First-principles data

| crystal | symmetry | case | functional | remark | result | measured |
|---|---|---|---|---|---|---|
| cadmium zinc chloride CdZnCl4 | C2/m | - | PET-OMAD-S+D3(BJ) (machine-learned potential) | - | B_0 28 GPa | - |
| LuOBiS2 | P4/nmm | sheet, 1 layer | SevenNet-l3i5+D3(BJ) (machine-learned potential) | - | cleavage energy 0.73 J m⁻² | - |
| Janus SnSSe | P3m1 | sheet, 4 layers | LDA | - | cleavage energy 0.28 J m⁻² | - |
| cadmium zinc oxide CdZnO2 | Pmn21 | (0 1 0) face, film thickness 18.3 Å | HSE03 | - | calculated direct band gap 0.673 eV | - |
| Cu2Sb-type MnAlGe | P4/nmm | - | rev-vdW-DF2 | - | magnetization M 0.63 Bohr magnetons per atom | saturation moment per atom 0.567 μB (Cu2Sb type) |
| mercury aluminum indium telluride Hg2AlIn3Te8 | C2 | - | PBEsol+D3 | - | atomic volume 32.9 A^3/atom | - |
| L12 MnPt3 | - | (1 1 1) face, film thickness 4.5 Å | revPBE | - | density of states within about 0.2 eV of the Fermi energy 1.075 states/eV per atom; spin polarisation near the Fermi level 0.30 %; maximum local spin moment 4.003 Bohr magnetons | - |
| Mo-Ir compound MoIr | P-6m2 | (11-20) face, film thickness 6.9 Å | SCAN | - | work function φ 4.41 eV | - |
| GeSb4SnTe8 | Cm | - | PET-MAD-S 1.6+D3(BJ) (machine-learned potential) | - | Hill-averaged shear modulus G_H 17.19 GPa; VRH-averaged elastic modulus E 43.63 GPa | - |
| Mn-Sn compound Mn3Sn | P63/mmc | (0001) face, film thickness 6.5 Å | PBE | - | γ_surf 1.55 J m⁻² | - |
| PbSnSSe | R3m | (11-20) surface, 4.2 Å film | PBE0@PBE | - | calculated band gap E_g 2.57 eV | - |
| In2SSe | Cm | ultrathin sheet, layer count 1 | PBE0@PBE | - | calculated band gap E_g 3.14 eV | - |
| CoSn2 | - | (101) film, about 8 Å thick, with Sc for the outermost Sn | PBEsol | - | average nearest-neighbour interatomic distance 2.554 Å; vertical distance between the top and bottom atoms 6.385 Å; distance from a substituent to the closest unsubstituted atom of the slab 2.551 Å | - |
| calcium aluminum arsenide CaAlAs | P3m1 | (11-20) face, film thickness 9.9 Å | PBE+D3(BJ) | doubtful: it includes the strain energy of another functional's geometry | γ_surf 0.93 J m⁻² | - |
| Sn2S2SeTe | P3m1 | neutral Te vacancy, 24-atom cell, from the pure elements | vdW-DF-C09 | doubtful: it includes the strain energy of another functional's geometry | defect formation enthalpy ΔH_f 0.52 eV | - |
| HfS2Se2Ti | P-3m1 | Br replacing S, doped with 25% bromine | vdW-DF-cx | - | density of states within about 0.4 eV of the Fermi energy 0.393 states/eV per atom | - |